DFT results

cubic copper (space group Fm-3m, no. 225), substitutional Ag-F pair (both on Cu sites), 108-site supercell, 3.02 Å apart, on lattice sites 3.57 Å apart, sharing 4 host neighbours by RPBE on rescaled r2SCAN geometries (remark: the same calculation in r2SCAN missed its lab check on indium's pairs in Cu and Ag) → binding energy E_b (positive values indicate an attractive interaction) 0.021 eV
cubic aluminum (space group Fm-3m, no. 225), substitutional-interstitial W-O pair (W on the Al site), 108-site supercell, 2.18 Å apart, sharing no host neighbours, O beside 3 Al by PBEsol on rescaled r2SCAN geometries (remark: not checked against measurements; takes r2SCAN's k-mesh correction, which is too large for this functional) → binding energy E_b (positive values indicate an attractive interaction) -0.706 eV